According to harmonic transition-state theory on rev-vdW-DF2, IrO–acac bond cleavage in IrO(acac)*, leaving IrO* and acac*, on Ir(100) (acac: acetylacetonate) (remark: this method missed its lab check on barriers; the barrier may be too low, as DFT didn't follow the whole path) has a log10 of the forward rate constant in s⁻¹ (200 °C) of 2.1, a log10 of the forward rate constant in s⁻¹ (300 °C) of 4.1, a log10 of the forward rate constant in s⁻¹ (400 °C) of 5.5 and a log10 of the backward rate constant in s⁻¹ (300 °C, per site at unit coverages) of -5.6. According to r2SCAN+rVV10, the band of the O-H stretch of OH bonded to Al (one mode per cell) at the reacting site after the step O-H* + HfCl4 → O-HfCl3* + HCl on hydroxylated α-Al2O3(1-102), with 4.1 terminal OH and 4.1 bridging OH per nm² (1.2 nm² cell) (remark: not checked against measurements; the product may have lower forms) has an infrared intensity (per cell, field normal to the surface) of 15 km/mol. According to DD-RSH-CAM, Rh on Si's site in Si2CN4 (space group Aea2) (remark: less sure for a partly filled d or f shell; a charge may not be stable; an unsure finite-size correction; the carriers may be the host's own) has a transition level above valence band (-4/-5) of 7.40 eV and a transition level below conduction band (-4/-5) of 0.06 eV. At the r2SCAN with HSE06 band edges level, Mg-site Ag in ordered Mg$_{0.5}$Zn$_{0.5}$O (space group Pmc2$_1$, #26) (an ordered alloy, with the pure elements as reservoirs) (remark: not checked against measurements) shows a formation energy with Fermi level in mid gap of 6.74 eV and a most stable charge with Fermi level in mid gap of 0.00 e. According to PBEsol on r2SCAN geometries, the recoil ejection of AlCl from the surface of Cl/Al(111) at a coverage of 7.3 atoms/nm² (kick along the outward normal to the group fragment of 1 Al and 1 Cl as a whole with ligands that it shared with its neighbours, which has 8 Al-Al and 1 Cl-Al bonds to the surface and whose Al lies 5.72 Å below the highest atom, 0.83 nm² cell at 0 K) (remark: the same calculation in r2SCAN missed its lab check on differences between elements' cohesive energies) has a frozen-atom removal energy (to take neutral fragment of 1 Al and 1 Cl far away with every atom frozen) of 2.76 eV. According to r2SCAN + T-matrix and Boltzmann transport, Zn-site Sb in zinc monoselenide (charge +1, no free-carrier scattering, 1e20 defects/cm³) (remark: this method missed its lab check on dopants that give free carriers; the defect's scattering is probably a little low) has a lattice thermal conductivity at 200 K of 12.9 W/(m K), a lattice thermal conductivity at 400 K of 7.48 W/(m K) and a lattice thermal conductivity at 600 K of 5.18 W/(m K). According to one-shot HSE06 on r2SCAN+rVV10 orbitals and geometries, a polar o-phase (Pca21) ZrO$_2$ (100) film with 6 layers of metal ions and vacuum on both sides (polar axis c, 1×2 cell, bare, doped with 1 Be for Zr and 1 O vacancy per 51 Å² cell, dopants in the second cation layer) (remark: not checked against measurements) has a solution energy (taking up wurtzite BeO and giving off monoclinic ZrO2) of 1.332 eV per Be. At the DFT (r2SCAN) level, Sc-vacancy-assisted migration of Sc-site Fe in cubic scandium sesquioxide (space group Ia$\bar{3}$, #206) (path: the lowest for long-range travel, charge -3) (remark: not checked against measurements) shows a migration barrier of 2.36 eV. According to HSE06 ΔSCF on r2SCAN+rVV10 geometries, an O atom (bonded to Mo, and to Si of the surface) of intact adsorbed MoOCl4 on Si(100)-(2×1):H with H–Si–Si–H dimers (coverage 0.85 per nm²) (remark: its lab check passed, but had no case like this; partly dissociated, with a bond stretched by over 18%; at best metastable, as a reacted form is lower; a bond of the surface opens) has a core-level O 1s binding energy (from the vacuum level of the adsorbate-free surface, calibrated to one measured line) of 535.62 eV. At the r2SCAN ΔSCF level, an O atom (of a hydroxyl; neighbours Zn at 2.04 Å (which has 4 O), In at 2.15 Å (5 O), In at 2.28 Å (4 O); H at 1.005 Å; 1.01 Å from the defect) at interstitial H (charge -1; as a hydroxyl; nearest metals In at 2.4 Å, In at 2.6 Å, Zn at 2.6 Å, Zn at 2.8 Å and Ga at 2.9 Å) in amorphous InGaZnO$_4$ quenched at 270 K/ps (remark: a learned potential made the glass; it may ionize in a larger cell; metals trap two of the electrons, and in HSE06 such forms are almost never as stable as charge +1; includes a lasting rearrangement of the glass; without the cell's charged background, about 0.2 eV higher per unit of positive charge) shows a core-level O 1s binding-energy shift (relative to its element's mean in the defect-free film) of 0.89 eV. At the RPBE on rescaled r2SCAN geometries level, an extra Br atom in amorphous WN (in one cell, at the most stable site, with nearby atoms W 2.62, W 2.65, N 2.77, N 2.97, W 2.99, W 3.03, W 3.06, W 3.10, W 3.26, W 3.27 Å away, without zero-point energy) (remark: not checked against measurements; the glass itself settled at a site, which makes this unsure; a most stable site has a host atom moved to another place, and a lower one may have been missed; a learned potential made the glass) shows a solution energy at the most stable site (per atom, from Br2 gas) of 0.19 eV. At the RPBE//rev-vdW-DF2 level, the reaction PtCl2(CO)2* → PtCl2(CO)* + CO* on Si-terminated PtSi(011) (axes b < a < c) precovered with 15.8 Si per nm² (1.58 nm² cell) (remark: the search may have missed a lower arrangement of the layer; only an estimate, as no saddle converged; the clean surface's value is doubtful) shows an energy of the transition state less that on the clean surface, both relative to the gas of 0.60 eV. At the harmonic transition-state theory on optB88-vdW//rev-vdW-DF2 level, the elementary step CH$_3$C(CH)O* → CH$_2$C(CH)O* + H* on the Al/Cu-terminated η2-CuAl(001) surface, with cell axes ordered b < c < a (remark: the same calculation in rev-vdW-DF2 missed its lab check on barriers) shows a log10 of the forward rate constant in s⁻¹ (200 °C) of -0.8, a log10 of the forward rate constant in s⁻¹ (300 °C) of 1.4, a log10 of the forward rate constant in s⁻¹ (400 °C) of 3.0 and a log10 of the backward rate constant in s⁻¹ (300 °C, per site at unit coverages) of 3.9. At the r2SCAN ΔSCF level, the O atom (of those within 4 Å) whose 1s level changes most at an O vacancy holding one H (charge +1) in amorphous In-Ga mixed oxide with a molar In-to-Ga ratio of 1:1 (remark: not checked against measurements; a learned potential made the glass; without the cell's charged background, about 0.2 eV higher per unit of positive charge; some sites aren't minima in HSE06; some sites include a lasting rearrangement of the glass) shows a core-level O 1s binding-energy shift (relative to its element's mean in the defect-free film, mean over 24 sites) of 0.22 eV, a core-level O 1s binding-energy shift (relative to its element's mean in the defect-free film, lowest of 24 sites) of -0.56 eV, a core-level O 1s binding-energy shift (relative to its element's mean in the defect-free film, highest of 24 sites) of 1.30 eV, a core-level O 1s binding-energy shift (relative to its element's mean in the defect-free film, mean over the 4 sites where it's bonded to 3 Ga) of 0.57 eV, a core-level O 1s binding-energy shift (relative to its element's mean in the defect-free film, mean over the 5 sites where it's bonded to 2 In and 1 Ga) of 0.17 eV and a core-level O 1s binding-energy shift (relative to its element's mean in the defect-free film, mean over the 4 sites where it's bonded to 2 In and 2 Ga) of 0.23 eV. At the rev-vdW-DF2//r2SCAN+rVV10 level, the ligand transfer F* + SiCl3(CH3) → Cl* + SiFCl2(CH3), which hands Cl to a top In atom (originally bonded to 3 O and 3 F) on In$_2$O$_3$(111) (bixbyite, Ia-3, fluorinated surface, 3.4 F/nm²) (1.78 nm² cell) (remark: r2SCAN+rVV10 missed its lab check on barriers; the reagent may bind far more strongly at the surface's O) shows an activation barrier (from the adsorbed state) of 0.86 eV and an overall barrier (largest rise from any state to a later one, desorption included) of 0.86 eV. At the HSE06 ΔSCF on r2SCAN+rVV10 geometries level, a C atom (bonded to 3 H and C) of intact adsorbed butanal on hydroxylated monoclinic ZrO2(-111), with 4.5 bridging OH per nm² (coverage 0.75 per nm²) (remark: its lab check passed, but had no case like this; a bond of the surface opens) shows a core-level C 1s binding energy (from the vacuum level of the adsorbate-free surface, calibrated to one measured line) of 289.97 eV. At the DD-r2SCAN level, Sn on C's site next to a vacancy of C in C (space group Fd-3m) (net spin 1 μB at charge -1 and 0 μB at charge -2) (remark: such values missed their lab check) shows a relaxation energy (charge -1, from the geometry of charge -2) of 0.04 eV, a Huang Rhys factor (charge -1, from the geometry of charge -2) of 0.41, an effective phonon energy (charge -1, along the -1/-2 configuration coordinate) of 100 meV, a relaxation energy (charge -2, from the geometry of charge -1) of 0.04 eV, a Huang Rhys factor (charge -2, from the geometry of charge -1) of 0.42 and an effective phonon energy (charge -2, along the -1/-2 configuration coordinate) of 101 meV. According to optB88-vdW//rev-vdW-DF2, the reaction SiH3Cl* → SiH2Cl* + H* on Si-terminated CoSi2(111) precovered with 1.3 iPr-amd per nm² (1.49 nm² cell, iPr-amd: N,N'-diisopropylacetamidinate) (remark: not checked against measurements) has a reaction energy (each species adsorbed separately) of -0.74 eV. At the r2SCAN on HSE06 geometries level, the complex formed by Ga-site Sn and F at an interstitial site in gallium mononitride (charge +1, spin 1/2, about C1 symmetry, nucleus: Ga with 4 N at 1.94 to 1.95 Å, 1.95 Å from the atom with the most spin) (remark: the isotropic part lacks core polarization; in a test radical the isotropic part was over 25% off the all-electron value) shows an isotropic ⁶⁹Ga hyperfine coupling a of -76.9 MHz and an axial ⁶⁹Ga hyperfine coupling b (A∥ = a + 2b) of -2.43 MHz. At the hybrid DFT (HSE06) level, O-site C with added H close to the a-HfO$_2$/a-InGaZnO$_4$ interface (6.1 Å into the amorphous InGaZnO4 from interface 1) (remark: one site in one model; one charge is only metastable; the passivant doesn't stay bonded at the defect; includes a wider rearrangement of the stack; an unsure charge correction; its depth differs with its charge; this method missed its lab check) shows a transition level above valence band of amorphous InGaZnO4 (+7/+5) of 3.67 eV and a transition level above valence band of amorphous InGaZnO4 (+5/+4) of 4.46 eV. According to hybrid DFT (HSE06), Ga-site Ir in beta-gallium sesquioxide (charge +1, spin 1/2, on the Ga site with 6 O at a mean 2.00 Å, about Cs symmetry, nucleus: Ga with 6 O at 1.92 to 2.10 Å, 3.1 Å from the atom with the most spin, mean of 2 alike) (remark: the isotropic part lacks core polarization) has a principal ⁶⁹Ga hyperfine value (smallest in size) of -8.39 MHz, a principal ⁶⁹Ga hyperfine value (middle in size) of -9.57 MHz and a principal ⁶⁹Ga hyperfine value (largest in size) of -9.73 MHz. At the r2SCAN+rVV10 level, aluminum-doped Hf$_{0.25}$Zr$_{0.75}$O$_2$ in the polar Pca2_1 phase, Al on 6.25% of cation sites with compensating V_O on 1.56% of O sites (stress-free, one quasi-random Zr23Hf7Al2O63 cell, single domain, axis 1 the long one and 3 along the polarization as counted from fluorite) (remark: not checked against measurements) shows an elastic constant C44 of 71 GPa, an elastic constant C55 of 54 GPa and an elastic constant C66 of 97 GPa. According to rev-vdW-DF2, a parallel bilayer of GaSe-type AlS on HfS2 in AbC CaaC stacking (sites lettered from the bottom, anions in capitals, strained to a common lattice) (remark: not checked against measurements) has an energy relative to AbC AbbA stacking of 68.42 meV per unit cell, an interlayer spacing between the facing atomic planes of 3.594 Å and an electrostatic potential step (vacuum above minus below) of 132.4 mV. At the PBEsol on HSE06 geometries level, the complex formed by O-site F and O-site F in zircon-type ZrSiO$_4$ (charge +1, spin 1/2, about C2 symmetry, nucleus: O with 1 Si at 1.64 Å and 2 Zr at 2.14 to 2.33 Å, 2.33 Å from the atom with the most spin, mean of 2 alike) (remark: this charge is never the stable one) shows an isotropic ¹⁷O hyperfine coupling a of 2.27 MHz, an axial ¹⁷O hyperfine coupling b (A∥ = a + 2b) of -0.46 MHz, a quadrupole coupling eQVzz/h of ¹⁷O of -2.65 MHz and a net spin on the atom (in its Voronoi cell) of 0.012 electrons.